Computed values

| formula | space group | method | onset of direct absorption at 1 per μm [eV] | calculated onset above band gap [eV] | onset of direct absorption at 10 per μm [eV] | direct absorption at 589 nm [per μm] | efficiency of an ideal solar cell 0.5 μm thick by direct absorption [%] |
|---|---|---|---|---|---|---|---|
| K3AtBr2 | P-3m1 | r2SCAN+rVV10 shifted to the HSE06 gap | 4.13 | 0.08 | 5.66 | 0.00 | 0.0 |
| CeTaV2O6 | R3 | r2SCAN+U shifted to the HSE06 gap | 2.90 | 0.12 | 3.43 | 0.00 | 5.0 |
| Cs2SrCu2Cl6 | C2/m | r2SCAN+rVV10 shifted to the HSE06 gap | 4.43 | 0.20 | 5.05 | 0.00 | 0.0 |
| Na2ZnSi2S6 | Cc | r2SCAN shifted to the HSE06 gap | 4.54 | 0.21 | 4.90 | 0.00 | 0.0 |
| H-type La2Si2O7 | P-1 | r2SCAN shifted to the HSE06 gap | 6.88 | 0.04 | 7.15 | 0.00 | 0.0 |
| TiSn(PO4)2 | P2_1/m | r2SCAN+rVV10 shifted to the HSE06 gap | 3.09 | 0.07 | 3.15 | 0.00 | 3.5 |
| Li2PbNpCl8 | P-1 | r2SCAN+rVV10 shifted to the HSE06 gap | 3.56 | 0.62 | 5.20 | 0.00 | 2.1 |
| Cs2(OH)At | P21/m | r2SCAN shifted to the HSE06 gap+SOC | 3.48 | 0.11 | 4.50 | 0.00 | 1.3 |
| Cs2ScInBr6 | R-3 | r2SCAN+rVV10 shifted to the HSE06 gap | 3.16 | 0.02 | 3.39 | 0.00 | 2.9 |
| C13H9CoNO5 | Imma | r2SCAN+rVV10 shifted to the HSE06 gap | 3.24 | 0.09 | 3.65 | 0.00 | 2.6 |
| CdMn2Br6 | P-31m | r2SCAN+U+rVV10 shifted to the HSE06 gap | 4.69 | 0.64 | 5.04 | 0.00 | 0.0 |
| monoclinic CsCoPO4 | - | r2SCAN+U shifted to the HSE06 gap | 5.04 | 0.07 | 6.36 | 0.00 | 0.0 |
| Cs2IBr | R-3m | r2SCAN+rVV10 shifted to the HSE06 gap | 5.05 | 0.04 | 5.59 | 0.00 | 0.0 |
| MgTeCl6 | C2/m | r2SCAN shifted to the HSE06 gap+SOC | 3.38 | 0.27 | 3.45 | 0.00 | 1.7 |
| Nb9O21(PO4) | C2 | r2SCAN shifted to the HSE06 gap | 4.28 | 0.57 | 4.64 | 0.00 | 0.0 |
| PbHfF6 | Cmme | r2SCAN shifted to the HSE06 gap+SOC | 6.23 | 0.18 | 6.42 | 0.00 | 0.0 |
| K2H(BH4) | Imm2 | r2SCAN shifted to the HSE06 gap | 4.92 | 0.02 | 5.23 | 0.00 | 0.0 |
| C6H18Cl2CoN18O4 | P1 | r2SCAN+rVV10 shifted to the HSE06 gap | 5.65 | 1.51 | 6.52 | 0.00 | 0.0 |
| Co2ScSnO6 | R3 | r2SCAN+U shifted to the HSE06 gap | 3.95 | 0.19 | 4.05 | 0.00 | 0.0 |
| BaZn2(AsO4)2 | P2_1/c | r2SCAN shifted to the HSE06 gap | 5.52 | 0.32 | 6.07 | 0.00 | 0.0 |
| RbFeAs2O7 | P-1 | r2SCAN+U shifted to the HSE06 gap | 4.25 | 0.03 | 4.41 | 0.00 | 0.0 |
| La2MoO6 | C2/c | r2SCAN shifted to the HSE06 gap | 4.09 | 0.36 | 4.49 | 0.00 | 0.0 |
| Ga2Si2O7 | C2/m | r2SCAN shifted to the HSE06 gap | 5.82 | 0.08 | 7.09 | 0.00 | 0.0 |
| Cs2Zn(SO4)2·6H2O | P21/c | r2SCAN shifted to the HSE06 gap | 7.97 | 1.20 | 8.82 | 0.00 | 0.0 |
| CoHfCl6 | C2/c | r2SCAN+U+rVV10 shifted to the HSE06 gap | 4.41 | 0.08 | 5.24 | 0.00 | 0.0 |
| PoO(SeO3) | Ima2 | r2SCAN shifted to the HSE06 gap | 4.39 | 0.14 | 4.47 | 0.00 | 0.0 |
| SiSF2 | Pnna | r2SCAN+rVV10 shifted to the HSE06 gap | 5.90 | 0.57 | 6.22 | 0.00 | 0.0 |
| Cs3TaS4 | Pnma | r2SCAN+rVV10 shifted to the HSE06 gap | 4.02 | 0.09 | 4.16 | 0.00 | 0.0 |
| La2CoFeO6 | R-3 | r2SCAN+U shifted to the HSE06 gap | 3.52 | 0.49 | 3.81 | 0.00 | 1.0 |
| Li2PbMnF6 | R3 | r2SCAN+U shifted to the HSE06 gap | 5.67 | 0.38 | 6.24 | 0.00 | 0.0 |
| Ga3AlN4 | Pm | r2SCAN shifted to the HSE06 gap | 3.76 | 0.04 | 4.68 | 0.00 | 0.4 |
| KGe2V3O9 | P6_3/mmc | r2SCAN+U shifted to the HSE06 gap | 3.05 | 0.03 | 3.07 | 0.00 | 3.9 |